Within PBEsol, a (10-10) film of AlMgZr (about 14 Å thick (on the ordered crystal's own axes), with Si for the outermost Al) (remark: doubtful: the average over energy may be far from the value at the Fermi level itself, and can even change the other way) is found to have a density of states within about 0.2 eV of the Fermi energy of 0.648 states/eV per atom.
Within WC, the (110) surface plane of Al2CS (I-42d) (10.6 Å film) is found to have an ionisation energy of 5.22 eV.
Within r2SCAN, the (001) surface plane of Ca3IrSn3 (C2/m) (14.3 Å film) is found to have an avg. NN distance r_NN of 2.936 Å, a slab thickness d between the centres of the outermost atoms of 12.38 Å and a shortest nearest-neighbor distance of 2.637 Å.
A neutral molybdenum antisite on the niobium site (MoNb) in Mo7Nb (R-3m) (32-atom cell, Mo-rich) was studied in r2SCAN, where its E_f equals -0.04 eV.
Within PBEsol, Ni5Ru3 (Amm2) is found to have a ΔH_f of 0.12 eV/atom.
Cl3Fr2K (P-3m1) was studied in r2SCAN (remark: doubtful), where its hole effective mass (harmonic mean over directions) equals 8.648 m₀.
Within MVS, Se6SnTi2 (P-31m) is found to have a density of states within about 0.4 eV of the Fermi energy of 0.208 states/eV per atom.
Within HSE06, the neutral scandium vacancy (VSc) in HfMgSc2 (P4/mmm) (48-atom cell, from the pure elements) (remark: doubtful: it includes the strain energy of another functional's geometry) is found to have an E_f of 1.98 eV.
The (10-10) surface of In (P63/m) (10.1 Å film) was studied in PET-OMat-S (machine-learned potential), where its surface formation energy equals 0.31 J/m^2. Experiment gives In (I4/mmm) a mean surface energy of 0.63 J/m² (generally measured just below melting point).
Within PBEsol+SOC, NpSi (Cmcm) (remark: doubtful: it includes the strain energy of another functional's geometry) is found to have a ΔH_f of -0.33 eV/atom.
The (10-10) surface of NbW2 (P-3m1) (7.8 Å film) was studied in r2SCAN, where its avg. NN distance r_NN equals 2.603 Å, its slab thickness d between the centres of the outermost atoms equals 6.151 Å and its shortest nearest-neighbor distance equals 2.555 Å.
Within r²SCAN+rVV10, Sb2Sn2Te5 (P-3m1) is found to have a cell length a of 4.370 Å and a lattice constant c of 17.69 Å.
Within HSE06, Co4IrRu (Amm2) is found to have a magnetization M of 1.50 μB per atom.
NSc2Y (R-3m) was studied in HSE06, where its density of states within about 0.4 eV of the Fermi energy equals 0.800 states/eV per atom.
Within HSE06+D3(BJ), Hf4ZrS10 (C2/m) (remark: doubtful: it includes the strain energy of another functional's geometry) is found to have a ΔH_f of -1.86 eV/atom.
In2Sc9Zr (P4/mmm) was studied in PET-OMAD-S (machine-learned potential), where its stiffness matrix element C44 equals 48.46 GPa and its Hill-averaged Poisson ratio equals 0.232.
Within LDA, the (110) surface plane of Ba2O7Ta2 (C2/m) (12.4 Å film) is found to have a computed lowest direct band-gap energy E_dir of 3.808 eV.
The (010) surface plane of Pb5S6Sn (C2/m) (18.7 Å film) was studied in PBEsol, where its surface formation energy equals 0.44 J/m^2.
An yttrium-for-palladium substitution (YPd) in delta-Al3Pd2 (1 in 18) was studied in r2SCAN, where its density of states within about 0.4 eV of the Fermi energy equals 0.240 states/eV per atom.
Mg4Pd3Au (R-3m) was studied in PET-OMAD-S (machine-learned potential), where its cell volume per atom equals 15.9 Å^3/atom.
Within PBEsol, Al substituting for Hg in BeHg3Te4 (P-43m) (1 in 12) (remark: doubtful: two programs disagree under PBEsol) is found to have an energy of substitution of -0.29 eV.
A sheet of 2H-Se2V (P63/mmc) (1 layer) was studied in rVV10, where its ionisation energy equals 5.70 eV.
Within r²SCAN+SOC, the (100) surface plane of BaGe2Ru2 (Fddd) (7.9 Å film) is found to have a WF of 3.66 eV.
CaCuMg3Se5 (Imm2) was studied in PET-MAD-S 1.6 (machine-learned potential) (remark: doubtful: the cell and its end members may not have kept one structure), where its E_mix (ref. Mg4CuSe5 and Ca4CuSe5, both Immm) equals 11.38 meV atom⁻¹.